Calculated properties

1. C6GeSi5 (P3m1, #156), with the lattice vectors of SnSi5C6: PBE0@PBE computed minimum direct energy gap 4.742 eV
2. Br3CsCu2 (Cmcm, #63), (001)-plane biaxial strain: -2.4%: DFT-PBE longest Cs bond length in the first coordination shell 3.804 Å, out-of-plane strain ε_⊥ for the (001) orientation 2.115 %
3. GaAlN2 (P3m1), +1% uniaxial strain along [0001]: DFT-PBEsol unit-cell edge length a 3.140 Å, length of lattice vector c 15.43 Å, D_calc 4.714 g/cm3, mean nearest-neighbour (NN) spacing 1.916 Å, shortest N–neighbor distance in the first coordination shell 1.907 Å, longest N bond length in the first coordination shell 1.971 Å
4. Au4Zn (R-3m, #166), (0001)-plane biaxial strain: -1.2%: DFT-PBE average of the two in-plane principal stresses (tension taken as positive) -2.368 GPa